Computed values

Calculations on Si3C (P3m1, No. 156) (at a pressure of 20 GPa) with PBEsol yield a density of states within about 0.2 eV of the Fermi energy of 0.290 states/eV per atom, a ⟨vF⟩ of 9.298 10⁵ m/s, an unscreened plasma energy averaged over polarisation directions of 8.449 eV, a ħω_p,ab of 8.816 eV, a Drude plasma energy ħω_p along the c axis of 7.663 eV and a ρ0λ averaged over transport directions of 7.815 10⁻¹⁶ Ω m².